First-principles data

Task: estimate the GGA-PBEsol result for TiTaAlC (#187) (remark: doubtful: it includes the strain energy of another functional's geometry).
Answer: ΔE relative to the P-3m1 ordered structure (0% unlike pairs) 4.433 meV/atom